Simulation summary

DD-r2SCAN predicts that Ag on Si's site in β-Si3N4 [P63/m] (in its lowest form at each charge) (remark: not checked against measurements) has a relaxation volume of the defect with charge -3, electron chemical potential at the VBM of 16.6 Å^3, a defect relaxation volume in charge state -3 at EF = E_CBM of 9.9 Å^3, a ∂E^f/∂ε_biax, (001) plane, tensile ε > 0, q = -3, EF = VBM of -386 meV/%, a lowest slope of formation energy vs. tensile strain among defect orientations, uniaxial stress along [100], charge -3, Fermi level at the valence band maximum of -168 meV/% and a maximum strain derivative of the defect formation energy over orientations, uniaxial tension along [100], charge state -3, Fermi level at the VBM of -6 meV/%. PBEsol gives the Σ29 (423)[11-2] symmetric tilt grain boundary in CsCl-type RhAl (remark: not checked against measurements) a σGB (grain boundary energy) of 1.579 J m-2. optB88-vdW//rev-vdW-DF2 predicts that the elementary step Mo(NH)Cl* → Mo(HCl)N* on β-Mo₂N(001) with Mo/N termination (remark: this method puts whole depositions too far uphill) has an energy of reaction with all species adsorbed separately of 2.39 eV. ωB97M-V//ωB97X-D3(BJ) predicts that the gas-phase dissociation HfCp2Br2⁺ → HfCp2Br⁺ + Br (remark: not checked against measurements) has an energy of dissociation at 0 K of 1.41 eV. RPBE//rev-vdW-DF2 predicts that the reaction C2H5* → C2H4* + H* on Al/Sc-terminated Al3Sc(111) (remark: not checked against measurements) has an energy of reaction with all species adsorbed separately of 0.17 eV. harmonic transition-state theory on RPBE//rev-vdW-DF2 gives loss of one H atom from adsorbed CH₃CH₂CH to the surface, forming CH₃CH₂C* and H*, on Si-terminated MoSi₂(112) in the tetragonal phase a log10 k_fwd (s⁻¹) at 200 °C of 5.4, a log10 k_fwd (s⁻¹) at 300 °C of 6.8, a log10 k_fwd (s⁻¹) at 400 °C of 7.7 and a lg(k_rev/s⁻¹) at 300 °C, site-normalised, unit coverages of 3.6. r2SCAN+rVV10//rev-vdW-DF2 predicts that the adsorbed CH₂NCH species on the N-terminated (101̄1) facet of ε-phase TaN (remark: the same calculation in rev-vdW-DF2 missed its lab check) has an energy of formation from CH₄(g), NH₃(g) and H₂(g) of 0.65 eV. r²SCAN gives the 24 Zn atoms in amorphous InGaZnO_x (In/Ga/Zn molar ratio 4/2/3) (defect-free, quenched sample 6) (remark: such values missed their lab check; a learned potential made the glass) an overall mean magnitude of the ⁶⁷Zn NMR quadrupolar coupling C_Q of 22.8 MHz, an average absolute ⁶⁷Zn NQCC (C_Q) across the 18 sites bonded to 4 O atoms of 23.4 MHz and an average absolute ⁶⁷Zn NQCC (C_Q) across the 6 sites bonded to 5 O atoms of 20.8 MHz. r2SCAN on HSE06 geometries predicts that a V_Al center in θ-Al₂O₃ [C2/m] (charge +2, spin 3/2, on the Al site with 4 O at a mean 1.77 Å, about C1 symmetry, nucleus: O with 1 O at 1.32 Å and 1 Al at 2.16 Å, 6.36 Å from the atom with the most spin) (remark: a lower, rearranged state exists; the state is in doubt; the ground state is unsure) has a CQ(¹⁷O) of 16.5 MHz and a net unpaired spin inside the atomic Voronoi polyhedron of 0.594 electrons. PBEsol on r2SCAN geometries predicts that one In interstitial in FSG (SiOF) with 7% F (charge +3, Fermi level at mid-gap, mean over cells' lowest sites) (remark: not checked against measurements; the glass is a bond-switching model) has a solution energy referenced to bulk In of 7.33 eV and a solution energy relative to a free indium atom of 4.61 eV. r²SCAN predicts that MoPt [Pmma] (r2SCAN structure, axes b < a < c) has an average Fermi velocity of 5.50 ×10⁵ m/s. B3LYP-D4/C-PCM predicts that the third transition state in the aqueous cleavage of the Si-Si bond of SiH2(OH)-SiH3 (a cluster model of silicon) by F⁻ (3 further explicit waters, etchant at 1 mol/L, associative path; at this point: H transfer) has a Si(central)–Si(leaving) bond length of 4.084 Å and a magnitude of the imaginary vibrational frequency of 763 cm⁻¹.